Calculated properties

Formula; System; Theory; Remark; Result
bare Mo(110); "C atom (in C4H10Ga; bonded to 3 H and C; C-C 1.52 Å) of reacted GaEt3 (split into C4H10Ga (on Mo) and C2H5 (on Mo)), coverage 0.89 per nm²"; RPBE ΔSCF on r2SCAN+rVV10 geometries; "its lab check passed, but had no case like this; other products may be lower"; C 1s core-electron binding energy (CEBE) from E_F on a scale anchored to one measured line 284.67 eV
amorphous SiO2 after drying, with 1.4 free OH/nm² and exposed, strained Si centers; "C atom (bonded to 3 H and Al; C-Al 1.94 Å) of intact adsorbed AlMe2(OiPr), θ = 0.69 nm⁻²"; r2SCAN ΔSCF on r2SCAN+rVV10 geometries; "its lab check passed, but had no case like this; one small patch, and a learned potential made the glass; the surface is metastable, as it has a lower form; at best metastable, as a reacted form is lower"; C 1s XPS binding energy referred to the vacuum level of the surface before adsorption and calibrated to a single measured peak 288.80 eV
OH-terminated m-HfO2(-111) (terminal OH: 2.3 nm⁻², bridging OH: 2.3 nm⁻²); C atom (bonded to O and 2 C) of intact adsorbed hexafluoroacetylacetone (enol), θ = 0.76 nm⁻²; PBEsol ΔSCF on r2SCAN+rVV10 geometries; "its lab check passed, but had no case like this; at best metastable, as a reacted form is lower; a bond of the surface opens"; C 1s XPS binding energy referred to the vacuum level of the surface before adsorption and calibrated to a single measured peak 292.07 eV
(0001) face of ruthenium with 25% of its hcp hollows filled by oxygen in a 2×2 superstructure; "C atom (bonded to 3 H and N; one of 3 alike) of intact adsorbed NMe3, θ = 0.99 nm⁻²"; PBEsol ΔSCF on r2SCAN+rVV10 geometries; its lab check passed, but had no case like this; C 1s core-electron binding energy (CEBE) from E_F on a scale anchored to one measured line 285.23 eV
Si(100)-(2×1) slab with one OH at the same end of every dimer in a row and one H at the opposite end; "C atom (in C2H4O; bonded to H, O and C, and to Si of the surface) of reacted MeCHO (inserted into a surface Si-Si bond), θ = 0.85 nm⁻²"; HSE06 ΔSCF on r2SCAN+rVV10 geometries; other products may be lower; C 1s XPS binding energy referred to the vacuum level of the surface before adsorption and calibrated to a single measured peak 290.28 eV